First-principles data

Formula, Symmetry, Case, Method, Remark, Result
CuIrNi6, "P4/mmm, no. 123", "Pt incorporated on the Ni sublattice (next to 4 Ir and 8 Ni), 1 of 24 replaced", BEEF-vdW, doubtful: it includes the strain energy of another functional's geometry, substitution energy 0.06 eV
Al6NiTi, "C2/m, no. 12", -, DFT (PBEsol), without LO-TO splitting, top optical phonon 373 cm⁻¹
In3Pt2, "P-3m1, no. 164", "Ta incorporated on the In sublattice (6-fold site), 1 of 18 replaced", DFT (PBEsol), -, substitution energy 1.02 eV
CuSiY, "P6_3/mmc, no. 194", -, r2SCAN-L, -, density of states within about 0.4 eV of the Fermi level 0.438 states/eV per atom
F6HgTl, "P-1, no. 2", "2D sheet, 2L", r2SCAN+D3(BJ), "doubtful: the average over energy may be far from the value at the Fermi level itself, and can even change the other way", density of states within about 0.2 eV of the Fermi level 0.574 states/eV per atom
rhombohedral BaO3Ti, -, "Mo incorporated on the Ti sublattice, 1 of 7 replaced", HSE06 hybrid DFT, doubtful: it includes the strain energy of another functional's geometry, substitution energy 5.18 eV
Ge2LaMgRh, "I-4m2, no. 119", "(100) surface, 6.2 Å thick film", r2SCAN+SOC, doubtful: it includes the strain energy of another functional's geometry, surface energy 1.42 J/m²
RuRh2Pt6, C2/m, -, PET-OMAD-S (machine-learned potential), without LO-TO splitting, top optical phonon 206 cm⁻¹
P2Ru3Ti, "Pmc2_1, no. 26", "neutral missing Ru atom (site 2 of 3), 24-atom supercell", MS2, -, density of states within about 0.4 eV of the Fermi level 0.546 states/eV per atom
As4Ca5P4, "C2/m, no. 12", "(010) surface, 18.1 Å thick film", r2SCAN meta-GGA, -, electron affinity 2.37 eV
AlNbO4, C2/c, -, vdW-DF3-opt2, -, volume 9.6 Å³ per atom
TlSe-type In0.5Ga0.5Te, -, "Mg incorporated on the Ga sublattice, 1 of 8 replaced", r2SCAN+rVV10, -, theoretical gap between filled and empty levels 0.000 eV
NiSi, "Pmmn, no. 59", "Fe incorporated on the Ni sublattice, 1 of 16 replaced", r2SCAN+rVV10, -, density of states within about 0.4 eV of the Fermi level 0.236 states/eV per atom
La2Ni2GeSi, P-6m2, "Co substituting for Ni (next to 3 Ge), 1 in 8", HISS, -, density of states within about 0.4 eV of the Fermi level 0.604 states/eV per atom
In2Al2AsSb3, P1, "(010) surface, 4.4 Å film", HSE06 hybrid DFT, -, ionization potential 5.43 eV
α-Sr2VO4, I4/mmm, "(100) surface, 7.6 Å film", HSE12s, -, ionization potential 3.39 eV
CrN5Ti2Zr2, "I4/mmm, no. 139", -, r2SCAN meta-GGA, -, lattice constant a 3.119 Å; lattice constant c 21.88 Å; density 6.245 g/cm³; mean distance to the nearest neighbour 2.122 Å; shortest distance between two atoms 2.039 Å
AlCu3, "P6_3/mmc, no. 194", "(10-10) surface, 8.9 Å thick film", DFT (PBEsol), doubtful, work function 4.57 eV
GeHf2N, "P6_3/mmc, no. 194", -, OFR2, doubtful: it includes the strain energy of another functional's geometry, energy of formation -1.25 eV per atom
Ba3NiO9Ru2, "P-3m1, no. 164", "Co incorporated on the Ru sublattice, 1 of 4 replaced", LDA+U, "not the ground state; doubtful: the moment doesn't fit the electron count, so bands are partly filled on this k-mesh", net spin moment of the cell 11.99 μB; largest spin moment on one atom 2.709 μB
Br2CdO2Sn2, "C2/m, no. 12", "2D sheet, 3L", r2SCAN+rVV10, -, ionization potential 6.00 eV
VTaO4, P21/c, "(010) surface, 9.4 Å film", r2SCAN meta-GGA, -, ionization potential 5.74 eV
Ge4Pd5Pt4, "I4/m, no. 87", "(101) surface, 3.7 Å thick film", HISS, -, theoretical band gap 0.00 eV
CoV, "P6_3/mmc, no. 194", "(10-10) surface, 12.2 Å thick film", DFT (PBEsol), -, work function 4.54 eV
AgNCO, P21/m, "Re substituting for Ag, 1 in 8", rVV10, -, substitution energy 3.63 eV
Cd4HgS2SeTe2, "Cm, no. 8", -, PET-OMAD-S (machine-learned potential), -, transverse speed of sound in a polycrystal 1.544 km/s; elastic Debye temperature 168.5 K
ZrRu2Sn, Fm-3m, "In substituting for Sn, 1 in 8", r2SCAN meta-GGA, -, substitution energy 0.45 eV
I2RbTl, "R3m, no. 160", "(11-20) surface, 14.7 Å thick film", vdW-DF-cx, -, ionization potential 5.23 eV
CaLa2Si2, "P4/mbm, no. 127", "neutral missing La atom, 30-atom supercell", DFT (PBEsol), -, density of states within about 0.4 eV of the Fermi level 0.688 states/eV per atom
InPtSr, "P-62m, no. 189", -, r2SCAN meta-GGA, -, lattice constant a 7.616 Å; lattice constant c 4.377 Å; density 9.007 g/cm³; mean distance to the nearest neighbour 2.979 Å; shortest distance between two atoms 2.876 Å
AlIrTa, "P-62m, no. 189", -, PET-MAD-S 1.6 (machine-learned potential), without LO-TO splitting, top optical phonon 339 cm⁻¹
Ba2O5W, "Pnma, no. 62", "Mn incorporated on the W sublattice, 1 of 4 replaced", optB88-vdW, -, net spin moment of the cell 1 μB; largest spin moment on one atom 0.946 μB